Computed values

Compound & Symmetry & Case & Functional & Remark & Result \\
\hline
thenardite (sodium sulfate) & - & (0 0 1) surface plane, slab thickness = 6.2 Å & PBEsol & - & surface energy 0.32 J/m2 \\
Ti2SiGe & C2/m & - & PBE & - & bulk modulus 123 GPa \\
RbZn4As3 & P4/mmm & neutral arsenic-on-zinc antisite defect (As_Zn), 32-atom host supercell, chemical potentials taken from the elemental phases & PBEsol+D3(BJ) & doubtful: it includes the strain energy of another functional's geometry & defect formation energy 1.28 eV \\
HfZrSiN4 & I2_12_12_1 & - & AM05 & - & mean electron mass 0.53 m_e \\
Si5C3Sn2 & Imm2 & - & PBEsol & - & density of states within about 0.4 eV of the Fermi level 0.302 states/eV per atom \\
Ni2GeSi & Pmc21 & - & PBE & doubtful: it includes the strain energy of another functional's geometry & energy of formation -0.34 eV/atom \\
Cd5Se2Te3 & I-4m2 & - & PBEsol & - & energy of formation -0.44 eV/atom \\
Ta3WO8 & C2/m & - & PBEsol & - & mean distance from Ta to its 6 nearest neighbours 2.045 Å \\